## Ga7AlAs8 (F-43m), Li on Al's site, an ordered alloy
r2SCAN results
nearest-neighbor Li-As distance (charge state -2): 2.40 Å
displacement of Li from the lattice site in charge state -2: 0.06 Å